Simulation summary

## AgGaS2 [P3m1], -1.5% uniaxial strain along [11-20]
DFT-HSE06 results
remark: doubtful: the cells may differ in a second way, such as a distortion that only some of them made, so their differences needn't come from the stated change
electron effective mass: 0.16 m_e